Calculated properties

formula	symmetry	system	functional	result
hexagonal Ga₂Ni₃La	No. 191	-	DFT (r2SCAN)	wavelength (dip in reflectance) 510 nm; reflectance (dip in reflectance) 42 %
HgIn2NpCl6	R3	237Np Mössbauer spectrum	DFT (r2SCAN)	isomer shift against NpAl2 (Np) -4 mm/s
Ca3SbN	Pm-3m	-	DFT (r2SCAN)	field gradient Vzz (Ca) -9.39 ×10²¹ V/m²; field gradient's asymmetry (Ca) 0.00; quadrupole coupling size (Ca) 9.26 MHz; highest NQR line (Ca) 1.99 MHz; field gradient Vzz (Sb) 0.00 ×10²¹ V/m²; field gradient Vzz (N) 0.00 ×10²¹ V/m²
tetragonal AuRbO	No. 139	-	r²SCAN shifted to the HSE06 gap	onset of direct absorption at 1 per μm 3.46 eV; calculated onset above band gap 0.73 eV; onset of direct absorption at 10 per μm 4.04 eV; direct absorption at 589 nm 0.00 per μm; efficiency of an ideal solar cell 0.5 μm thick by direct absorption 1.1 %